When La2Hf2O5S2 (I4/mmm) is calculated with r2SCAN, the hole mass (in the ab plane) is 0.53 m_e.
When LaHfAu2Ga2 (P-6m2) is calculated with r2SCAN, the states at the Fermi level per eV per atom of its element (La 5d) is 1.02, the states at the Fermi level per eV per atom of its element (La 4f) is 0.066, the states at the Fermi level per eV per atom of its element (Hf 5d) is 0.84, the states at the Fermi level per eV per atom of its element (Au 5d) is 0.071, the states at the Fermi level per eV per atom of its element (Ga 4s) is 0.017 and the states at the Fermi level per eV per atom of its element (Ga 4p) is 0.20.
We ran r2SCAN shifted to the HSE06 gap on orthorhombic Ag2CrO4 and found that its refractive index at 589 nm (along a) is 2.82, its refractive index at 589 nm (along b) is 2.91 and its refractive index at 589 nm (along c) is 2.77.
We ran r2SCAN on Ca3Al2Sn2 (Immm) and found that its states at the Fermi level is 0.26 per eV per atom.
We ran r2SCAN on Ti2CrB6 (P6/mmm) and found that its site moments (Cr) is 2.00 μB.
When fergusonite-type NdTaO4 is calculated with r2SCAN, the mean Bader charge (Nd) is 2.29 e, the mean Bader charge (Ta) is 2.94 e and the mean Bader charge (O) is -1.31 e.
When La2NiPd3Al2 (P3m1) is calculated with r2SCAN, the permittivity at 633 nm (ε1) is -1.5 and the permittivity at 633 nm (ε2) is 13.
When Ta6IrSn (Pm-3) is calculated with r2SCAN, the plasma frequency is 3.23 eV, the rms Fermi velocity is 2.81 ×10⁵ m/s and the resistivity times mean free path is 14.8 ×10⁻¹⁶ Ω m².
We ran r2SCAN+SOC on VAgAu2 (P4/mmm) and found that its magnetic anisotropy constant is -1.80 MJ/m³ and its magnetic anisotropy energy is -0.75 meV per magnetic atom.
When MoP3O9 (Cc) is calculated with HSE06, the calculated band gap is 4.0 eV.
When SrCa2MoO6 (P21/c) is calculated with r2SCAN, the mean Bader charge (Sr) is 1.60 e, the mean Bader charge (Ca) is 1.60 e, the mean Bader charge (Mo) is 2.90 e and the mean Bader charge (O) is -1.28 e.
When TlTiSn2Cl8 (P-1) is calculated with r2SCAN+U+rVV10, the calculated band gap is 1.8 eV.
We ran r2SCAN+rVV10 on Ba2SiS (Cmcm) and found that its unscreened plasma energy of free electrons is 1.61 eV, its least unscreened plasma energy over polarisations is 0.57 eV, its lowest plasmon is 10.87 eV, its sunlight absorbed by an opaque piece is 71 %, its daylight through a 10 nm film is 56 % and its width of hyperbolic range is 0.20 eV.
When InAlTe3 (Cc) is calculated with r2SCAN+rVV10, the quadrupole coupling size (Al) is 5.76 MHz and the highest NQR line (Al) is 1.71 MHz.
We ran r2SCAN on Ba3In8Ge3 (Immm) and found that its unscreened plasma energy of free electrons is 3.34 eV, its least unscreened plasma energy over polarisations is 2.97 eV, its lowest plasmon is 10.92 eV, its plasmonic quality −ε1/ε2 at 633 nm is 0.33, its sunlight absorbed by an opaque piece is 33 % and its daylight through a 10 nm film is 19 %.
We ran HSE06 on YAg2O4 (C2/c) and found that its sizes of the largest moments within atomic spheres (Ag) is 0.45 μB and its sizes of the largest moments within atomic spheres (O) is 0.14 μB.
We ran r2SCAN+rVV10 on Ac4CoBr5 (Immm) and found that its mean Bader charge (Co) is -2.18 e, its mean Bader charge (Ac) is 1.56 e and its mean Bader charge (Br) is -0.81 e.
We ran r2SCAN+rVV10 on Al2S2IBr (Cm) and found that its mean Bader basin volume (Al) is 5.6 Å³, its mean Bader basin volume (S) is 34.3 Å³, its mean Bader basin volume (I) is 47.9 Å³ and its mean Bader basin volume (Br) is 41.6 Å³.
We ran r2SCAN on Y2Pt3GaGe4 (P-4m2) and found that its plasma frequency is 4.07 eV, its rms Fermi velocity is 7.11 ×10⁵ m/s, its resistivity times mean free path is 22.6 ×10⁻¹⁶ Ω m², its lowest plasma frequency is 2.02 eV, its highest plasma frequency is 4.78 eV and its resistivity times mean free path along best axis is 17.0 ×10⁻¹⁶ Ω m².
We ran r2SCAN on Mn2AuC (P63/mmc) and found that its states at Fermi level with spin-orbit coupling is 0.37 per eV per atom.
We ran r2SCAN+rVV10 on UGeI6 (C2/m) and found that its volume is 41 Å³/atom.
We ran r2SCAN on Sr2PtGe (P21/m) and found that its reflectance (450 nm) is 32 %, its reflectance (550 nm) is 39 %, its reflectance (633 nm) is 47 % and its reflectance (650 nm) is 47 %.
We ran r2SCAN on Ac2CdTcO6 (C2/m) and found that its energy of formation is -2.7 eV/atom.
We ran r2SCAN on La5Mg8Ge8 (C2/m) and found that its mean Bader charge (La) is 1.43 e, its mean Bader charge (Mg) is 1.50 e and its mean Bader charge (Ge) is -2.39 e.
We ran r2SCAN shifted to the HSE06 gap on Na2LiInF6 (P21/c) and found that its onset of direct absorption at 1 per μm is 7.84 eV, its calculated onset above band gap is 0.16 eV, its onset of direct absorption at 10 per μm is 8.12 eV, its direct absorption at 589 nm is 0.00 per μm and its efficiency of an ideal solar cell 0.5 μm thick by direct absorption is 0.0 %.
When K2NbOF5 (I4) is calculated with r2SCAN, the mean Bader basin volume (K) is 20.3 Å³, the mean Bader basin volume (Nb) is 8.8 Å³, the mean Bader basin volume (O) is 19.2 Å³ and the mean Bader basin volume (F) is 16.9 Å³.
We ran r2SCAN on Ba5Ga5Si (P-6m2) and found that its energy of formation is -0.5 eV/atom.
We ran r2SCAN+rVV10 on C10H15Cl2N3Zn (P-1) and found that its mean Bader basin volume (N) is 12.3 Å³, its mean Bader basin volume (H) is 6.5 Å³, its mean Bader basin volume (Zn) is 11.1 Å³, its mean Bader basin volume (C) is 9.3 Å³ and its mean Bader basin volume (Cl) is 33.2 Å³.
We ran r2SCAN+rVV10 on Sr2Ca2Sb2O (I4/mmm) and found that its distance to the next valence band is 0.00 eV.
We ran r2SCAN on SrIr3 (R-3m) and found that its states at the Fermi level per eV per atom of its element (Sr 4d) is 0.20 and its states at the Fermi level per eV per atom of its element (Ir 5d) is 1.16.
We ran r2SCAN on CeCr2B6 (Immm) (remark: metallic, and in good metals electrons carry most of the heat) and found that its bulk over shear modulus is 1.15, its longitudinal sound speed is 9.31 km/s, its transverse sound speed is 5.91 km/s, its mean sound speed is 6.50 km/s, its Debye temperature is 923 K and its minimum lattice thermal conductivity is 2.7 W/(m K).
We ran r2SCAN on YBiSiO5 (Pbca) and found that its energy of formation is -2.8 eV/atom.